[r2SCAN meta-GGA] delta-NbN (remark: doubtful): Fermi velocity averaged over the Fermi surface = 8.488 10⁵ m/s
[DFT (PBEsol)] gold indium telluride (AuInTe₂) [P3m1, trigonal] (remark: doubtful): Fermi velocity averaged over the Fermi surface = 3.324 10⁵ m/s
[LAK] SnAl2 [I4/mmm], on the lattice of GaAl2 (remark: doubtful): Fermi velocity averaged over the Fermi surface = 13.65 10⁵ m/s
[DFT (PBEsol)] tantalum niobium phosphide (TaNbP₂) [P3m1, trigonal]: Fermi velocity averaged over the Fermi surface = 2.023 10⁵ m/s